Simulation summary

According to r2SCAN, hexagonal AlFeTb$_{3}$S$_{7}$ in P6$_{3}$ (remark: without LO-TO splitting) has a highest-frequency Γ mode without LO–TO splitting of 484 1/cm. According to r²SCAN+U, monoclinic CrK$_{2}$H$_{2}$F$_{8}$ in P2$_{1}$/c (remark: without LO-TO splitting) has a highest-frequency Γ mode without LO–TO splitting of 3072 1/cm. At the r2SCAN level, cubic Al$_{3}$Fe$_{2}$Si in Fd-3m (remark: without LO-TO splitting) shows a highest-frequency Γ mode without LO–TO splitting of 415 1/cm. At the r²SCAN+U level, rhombohedral BCAO in R-3 (remark: without LO-TO splitting) shows a highest-frequency Γ mode without LO–TO splitting of 903 1/cm. According to r²SCAN+rVV10, orthorhombic MgBa$_{2}$P$_{2}$ in Ibam (remark: without LO-TO splitting) has a highest-frequency Γ mode without LO–TO splitting of 332 1/cm. According to r2SCAN, tetragonal rubidium niobate in P4mm (remark: without LO-TO splitting) has a highest-frequency Γ mode without LO–TO splitting of 854 1/cm. According to r2SCAN, Mg2InAlF8 in C2/m (remark: has imaginary modes; without LO-TO splitting) has a highest-frequency Γ mode without LO–TO splitting of 673 1/cm. At the r²SCAN+rVV10 level, monoclinic In$_{2}$SiTe$_{6}$ in C2/c (remark: without LO-TO splitting) shows a highest-frequency Γ mode without LO–TO splitting of 368 1/cm.